Simulation summary

| Crystal | Symmetry | System | Theory | Result |
|---|---|---|---|---|
| PtAg₃ | I4/mmm, No. 139 | - | BLYP | cell volume per atom 18.5 A^3/atom |
| MnCu2Ga | F-43m | - | rSCAN | average DOS within approximately ±0.2 eV of the Fermi level 0.317 states/eV per atom; average Fermi velocity 8.047 10⁵ m/s; electron spin polarization in an energy window around EF -9.92 %; max. atomic spin moment ms 3.704 μB |
| Ta₂W₆NbCo | Amm2, No. 38 | - | PBEsol | average DOS within approximately ±0.2 eV of the Fermi level 0.588 states/eV per atom; electron spin polarization in an energy window around EF 8.89 %; max. atomic spin moment ms 1.396 μB |
| Cd₄SnSiO₈ | P2/m, No. 10 | at 6 GPa | LAK | calculated smallest direct gap 1.565 eV |